compound; symmetry; system; theory; unrelaxed formation energy [eV]; change of net moment [μB]
cubic Ti3Zn3N; Fd-3m, #227; neutral Ti vacancy (V_Ti), under titanium-rich conditions; DFT-r2SCAN; 3.44; 5.4
monoclinic SrCuAs2O7; P21/c, #14; neutral As vacancy (V_As), in the arsenic-rich limit, 4e position at fractional coordinates 0.33, 0.19, 0.01; DFT-r2SCAN; 12.04; 1